Calculated properties

With DFT-PBEsol, we obtain for FePtNi6 [Fm-3m] a net spin moment of 0.87 μB per atom.